Computed values

Task: estimate the PBEsol result for diffusion of the Si self-interstitial along the Σ5 (310)[001] symmetric tilt grain boundary in fluorite CoSi2 (remark: not checked against measurements; the defect's lowest form includes an antisite, and might come apart).
Answer: defect formation energy at the boundary minus that of the same defect in bulk CoSi2 -1.26 eV